| Crystal | Space group | Functional | Cohesive energy by AFQMC [eV per atom] | Share of the cohesive energy that comes from correlation [%] |
|---|---|---|---|---|
| SbTeCl | P3m1 | AFQMC on cohesion (with the RPA's size correction) | 2.69 | 72 |
| SrCuSeF | P4/nmm | AFQMC on cohesion (with the RPA's size correction) | 4.42 | 33 |
| Li4SrAs2 | R-3m | AFQMC on cohesion (with the RPA's size correction) | 3.01 | 39 |
| SrSnN2 | I-42d | AFQMC on cohesion (with the RPA's size correction) | 4.19 | 55 |
| CsRbKP | F-43m | AFQMC on cohesion (with the RPA's size correction) | 1.74 | 69 |
| zinc diarsenide | I4122 | AFQMC on cohesion (with the RPA's size correction) | 2.51 | 69 |
| KSnAs | P63mc | AFQMC on cohesion (with the RPA's size correction) | 2.89 | 53 |
| Ba2AsO | I4/m | AFQMC on cohesion (with the RPA's size correction) | 4.37 | 43 |